Simulation summary

Cs2PuBr6 (#164) by HSE06+SOC → calculated band gap 2.22 eV
Y3AgAu2Cu3In3 (#44) by HSE06 → calculated band gap 0.00 eV
KNa2P (R3m) by SCAN → calculated band gap 0.40 eV
Sc8Zr2ZnIn (#139) by HSEsol → calculated band gap 0.00 eV